r2SCAN gives pyrite ReN2 a V/N of 9.9 Å³/atom.

r2SCAN+rVV10 gives InSb-IV (No. 63) a mass density of 7.03 g/cc, an energy above the convex hull of competing phases of 136 meV per atom, a cohesive energy of the solid of 2.79 eV/atom and a N(EF) of 0.32 per eV per atom. Experiment gives InSb (cubic, F-43m) a density of 5.775 g/cm³ (300 K). Experiment gives InSb (zincblende, F-43m) a cohesive energy of 2.8 eV per atom.

HSEsol gives rhombohedral Sr4Th3Sn2As8 (No. 166) a theoretical energy gap of 0.00 eV.

HSE06 gives La2Bi3RhTe9 (P31m) (remark: without spin-orbit coupling) a theoretical energy gap of 1.01 eV.

r2SCAN predicts that HfW2O6 (P21/c) has a G-modulus of 126 GPa and an E of 327 GPa.

r2SCAN+U+rVV10 predicts that trigonal MgMo3F20 (No. 147) has a formation energy of -2.68 eV/atom.

HSE06 gives monoclinic Hg3CdO4 (No. 5) a theoretical energy gap of 2.19 eV.

r2SCAN+rVV10 predicts that tolovkite (IrSbS) (No. 198) has a theoretical energy gap of 1.71 eV.

r2SCAN gives Ba12Zn12ZrTiS28 (I4/m) a high-frequency dielectric constant ε∞ (r2SCAN) of 5.65.

r2SCAN gives triclinic La7PmBi7IO32 (No. 1) a V/N of 14.8 Å³/atom.

r2SCAN gives the (0001) surface of RuPt2Au2 (R-3m) (slab: large) a r²SCAN adsorption energy of H of 0.21 eV, an OOH adsorption energy using the regularized-restored SCAN (r²SCAN) functional of 4.64 eV and a ΔE(H*) − ΔE(OOH*) computed with r2SCAN of -4.44 eV.

an estimate of Ce³⁺'s light (r2SCAN+U ΔSCF and a learned potential's force constants) predicts that Ba5(BO3)3Br (P63) has a predicted Stokes shift ΔS of the Ce³⁺ activator of 0.88 eV and an est. emission FWHM per band (Ce³⁺ doublet, 300 K) of 372 meV.

r2SCAN gives tetragonal HoNi6Pt24Pb (No. 123) (remark: 4f moments left out; the magnetic order is undecided) a largest site-resolved magnetic moment of 1.24 Bohr magnetons, a magnetization of 0.18 T, an abs(P(EF)) of 2 % and a ferromagnetic stabilization energy relative to the lowest competing magnetic order of -4 meV per magnetic atom.

r2SCAN+U+rVV10 predicts that the (100) surface of MnH4P2O6 (C2/c) has a specific surface energy of 0.11 J m⁻².

PBEsol gives hexagonal Mg11Hf11TiAgB48 (No. 191) a formation energy of -0.54 eV/atom.

r2SCAN gives La2Au (Pnma) a mass density of 8.56 g/cc, an energy above the convex hull of competing phases of -5 meV per atom, a cohesive energy of the solid of 4.38 eV/atom and a N(EF) of 0.90 per eV per atom.

r2SCAN+U gives tetragonal TiV2MoO10 (No. 75) (remark: the magnetic order is undecided) a net magnetization of 0.00 μ_B/atom.

HSE06 gives rhombohedral Y3InO5S (No. 160) a theoretical direct gap Eg^dir of 2.63 eV, a theoretical SOC-corrected band gap of 2.59 eV, a mass density of 5.37 g/cc and an energy above the convex hull of competing phases of 59 meV per atom.

r2SCAN predicts that Co10As3 (P63/mmc) has a formation energy of 0.03 eV/atom.

r2SCAN+rVV10 gives orthorhombic MgGeTa2Mo2O12 (No. 65) a mass density of 7.14 g/cc, an energy above the convex hull of competing phases of 71 meV per atom and a cohesive energy of the solid of 6.37 eV/atom.

r2SCAN+rVV10 gives tetragonal PbPtSnO6 (No. 102) a formation energy of -1.20 eV/atom.

r2SCAN+rVV10 predicts that Cd3ZnTe4 (P3m1) has a bulk modulus B0 of 44 GPa.

r2SCAN gives a (105) slab of tetragonal V2Re (No. 139) a specific surface energy of 3.53 J m⁻².

r2SCAN+rVV10 predicts that monoclinic CaBiMn2GaO8 (No. 11) has a mass density of 5.96 g/cc, an energy above the convex hull of competing phases of 35 meV per atom and a cohesive energy of the solid of 5.06 eV/atom.